Simulation summary

compound; space group; method; result; lab value
double perovskite Ba2InNbO6; -; DFT (r2SCAN); "density 6.70 g/cm³; energy above competing phases -61 meV/atom; cohesive energy 5.90 eV/atom"; -
WAl intermetallic; P4/nmm; DFT (r2SCAN); "density 11.46 g/cm³; energy above competing phases 259 meV/atom; cohesive energy 5.66 eV/atom; states at Fermi level 0.55 per eV per atom"; -
lithium neptunium antimonide (LiNpSb2); P4/nmm; DFT (r2SCAN); "density 7.96 g/cm³; energy above competing phases -33 meV/atom; cohesive energy 3.58 eV/atom; states at Fermi level 0.18 per eV per atom"; -
TaNbO2N2; C2/m; DFT (r2SCAN); "density 6.84 g/cm³; energy above competing phases 42 meV/atom; cohesive energy 6.96 eV/atom"; -
yttrium indium nitride (Y3InN); Pm-3m; DFT (r2SCAN); "density 5.90 g/cm³; energy above competing phases -97 meV/atom; cohesive energy 5.09 eV/atom; states at Fermi level 0.40 per eV per atom"; -
alpha-PbBiVO5; -; DFT (r2SCAN); "density 7.03 g/cm³; energy above competing phases -9 meV/atom; cohesive energy 4.94 eV/atom"; -
tantalum niobium carbide (TaNbC2); R-3m; DFT (r2SCAN); "density 11.06 g/cm³; energy above competing phases 18 meV/atom; cohesive energy 8.07 eV/atom; states at Fermi level 0.33 per eV per atom"; -
manganese cobalt silicide (Mn3CoSi4); R3; DFT (r2SCAN); "density 6.07 g/cm³; energy above competing phases 44 meV/atom; cohesive energy 4.47 eV/atom; states at Fermi level 0.37 per eV per atom"; -
strontium calcium molybdenum oxide (Sr2CaMoO6); P2_1/c; DFT (r2SCAN); "density 4.90 g/cm³; energy above competing phases -21 meV/atom; cohesive energy 5.77 eV/atom"; -
strontium nickel phosphide (SrNi9P5); P6_3/mmc; DFT (r2SCAN); "density 6.63 g/cm³; energy above competing phases -33 meV/atom; cohesive energy 4.74 eV/atom; states at Fermi level 0.54 per eV per atom"; -
barium tin sulfide (Ba3Sn2S7); P2_1/c; r²SCAN+rVV10; "density 4.20 g/cm³; energy above competing phases 9 meV/atom; cohesive energy 4.49 eV/atom"; density = 4.12 g/cm³ (monoclinic, directly measured density)
cobalt rhodium silicide (Co4Rh4Si); I4/mmm; DFT (r2SCAN); "density 10.00 g/cm³; energy above competing phases 134 meV/atom; cohesive energy 5.14 eV/atom; states at Fermi level 0.86 per eV per atom"; -
Mn5Co6Ga intermetallic; Cmmm; DFT (r2SCAN); "density 8.45 g/cm³; energy above competing phases 53 meV/atom; cohesive energy 4.09 eV/atom; states at Fermi level 0.59 per eV per atom"; -
hafnium zirconium carbide (HfZr5C5); C2/m; DFT (r2SCAN); "density 7.41 g/cm³; energy above competing phases 51 meV/atom; cohesive energy 7.56 eV/atom; states at Fermi level 0.32 per eV per atom"; -
Rh2Ir3; I4/mmm; DFT (r2SCAN); "density 18.55 g/cm³; energy above competing phases 11 meV/atom; cohesive energy 6.47 eV/atom; states at Fermi level 1.09 per eV per atom"; -
MgCuGa intermetallic; Amm2; DFT (r2SCAN); "density 5.63 g/cm³; energy above competing phases 47 meV/atom; cohesive energy 2.99 eV/atom; states at Fermi level 0.26 per eV per atom"; -
A15 Mo3Al; -; DFT (r2SCAN); "density 8.64 g/cm³; energy above competing phases -128 meV/atom; cohesive energy 5.38 eV/atom; states at Fermi level 0.43 per eV per atom"; density = 8.2 g/cm³
CaRhIn4; Pmma; DFT (r2SCAN); "density 7.24 g/cm³; energy above competing phases -6 meV/atom; cohesive energy 3.38 eV/atom; states at Fermi level 0.21 per eV per atom"; -
Mn3Co4Ga intermetallic; I4/mmm; DFT (r2SCAN); "density 8.54 g/cm³; energy above competing phases 46 meV/atom; cohesive energy 4.09 eV/atom; states at Fermi level 0.62 per eV per atom"; -
titanium niobium oxide (Ti2NbO6); P-31m; DFT (r2SCAN); "density 4.93 g/cm³; energy above competing phases 52 meV/atom; cohesive energy 6.75 eV/atom; states at Fermi level 0.53 per eV per atom"; -
LaMgGa intermetallic; P-62m; DFT (r2SCAN); "density 5.03 g/cm³; energy above competing phases -45 meV/atom; cohesive energy 3.38 eV/atom; states at Fermi level 0.15 per eV per atom"; -
scandium telluride (ScTe3); P2_1/m; r²SCAN+rVV10; "density 5.94 g/cm³; energy above competing phases 99 meV/atom; cohesive energy 3.73 eV/atom; states at Fermi level 0.29 per eV per atom"; -
strontium aluminum sulfide (SrAl2S4); Cccm; r²SCAN+rVV10; "density 2.75 g/cm³; energy above competing phases 10 meV/atom; cohesive energy 4.80 eV/atom"; -
Bi4Se3S3; Pmc2_1; r²SCAN+D4; "density 7.24 g/cm³; energy above competing phases 12 meV/atom"; -